First-principles data

Within r2SCAN, cubic SnPdTe (P213) is found to have a computed band gap with SOC of 0.00 eV. Mg30AlSnO32 (P4/mmm) was studied in HSE06, where its computed band gap with SOC equals 1.18 eV. Within r2SCAN, cubic IrMnCrGe (F-43m) is found to have a computed band gap with SOC of 0.00 eV. Within HSE06, orthorhombic Cu3AsTe4 (Pmn21) is found to have a computed band gap with SOC of 0.00 eV. Within r2SCAN, SrMgPt2Zn2 (P-3m1) is found to have a computed band gap with SOC of 0.00 eV. Within r2SCAN, trigonal Sn2Sc4CN (P-3m1) is found to have a computed band gap with SOC of 0.00 eV. orthorhombic Au2AgZr (Pmmn) was studied in r2SCAN, where its computed band gap with SOC equals 0.00 eV. Within r2SCAN, orthorhombic Sn2IrCa (Cmcm) is found to have a computed band gap with SOC of 0.00 eV. monoclinic Al2Au2Cu5 (C2/m) was studied in r2SCAN, where its computed band gap with SOC equals 0.00 eV. rhombohedral ZnPuAsO (R-3m) was studied in r2SCAN, where its computed band gap with SOC equals 0.00 eV. tetragonal Tl3Sm5 (I4/mcm) was studied in r2SCAN (remark: 4f levels left out), where its computed band gap with SOC equals 0.00 eV. Within r2SCAN+rVV10, monoclinic Ba3AsI2 (C2/m) is found to have a computed band gap with SOC of 0.00 eV. Within r2SCAN, monoclinic PtMgLa (P21/m) is found to have a computed band gap with SOC of 0.00 eV. HfTi2Ir3 (P4/mmm) was studied in r2SCAN, where its computed band gap with SOC equals 0.00 eV. trigonal CrAgIO6 (P-31c) was studied in r2SCAN, where its computed band gap with SOC equals 0.00 eV. Within r2SCAN, GdNi2Hg (Pmma) is found to have a computed band gap with SOC of 0.00 eV.